[VASP (PBE)] 15 nm of Ge with 3×10²⁰ cm⁻³ Ga on 3×10¹⁷ cm⁻³ Sb, after 2 s at 700 °C: activated dopant concentration at the surface = 27.2 10¹⁹ cm⁻³
[r²SCAN solubility by mass action in a pair-diffusion simulation] 20 nm Si layer doped with 1×10²¹ cm⁻³ P on a substrate doped with 1×10¹⁷ cm⁻³ B after annealing at 1250 °C for 0.001 s with 2.1 times the interstitial concentration: activated dopant concentration at the surface = 33.8 10¹⁹ cm⁻³
[VASP (LDA)] 30 nm of germanium doped to 3.1×10²⁰ cm⁻³ with gallium over a background arsenic concentration of 3×10¹⁷ cm⁻³ following a 0.3 s anneal at 750 °C: activated dopant concentration at the surface = 29.4 10¹⁹ cm⁻³
[VASP (LDA)] 80 nm of Ge with 2×10²⁰ cm⁻³ P on 5×10¹⁷ cm⁻³ Ga, after 200 s at 690 °C: activated dopant concentration at the surface = 4.20 10¹⁹ cm⁻³
[r²SCAN solubility by mass action in a pair-diffusion simulation] junction formed from 33.5 nm of Si containing 3×10²⁰ As atoms/cm³ over 5×10¹⁸ B atoms/cm³ by a drive-in of 0.0046 s at 1250 °C with the interstitial density multiplied by 5: activated dopant concentration at the surface = 22.2 10¹⁹ cm⁻³
[r²SCAN solubility by mass action in a pair-diffusion simulation] 20 nm of Si with 1×10²¹ cm⁻³ As on 1×10¹⁷ cm⁻³ Ga, after 0.006 s at 1250 °C: activated dopant concentration at the surface = 19.3 10¹⁹ cm⁻³
[r²SCAN solubility by mass action in a pair-diffusion simulation] 29 nm of silicon doped to 5×10²⁰ cm⁻³ with phosphorus over a background gallium concentration of 3×10¹⁷ cm⁻³ following a 0.0033 s anneal at 1250 °C: activated dopant concentration at the surface = 32.3 10¹⁹ cm⁻³